DFT results

hexagonal gallium(III) nitride, P on the N site, neutral by HSE06 => nearest-neighbor P–Ga distance (3 Ga atoms) 2.18 angstrom, force constant k of the P–Ga stretch (3 nearest Ga atoms) 13.2 eV/Å², 4th shortest P–Ga interatomic distance 2.21 angstrom, bond-stretching force constant k between P and its 4th closest Ga atom 11.8 eV/Å²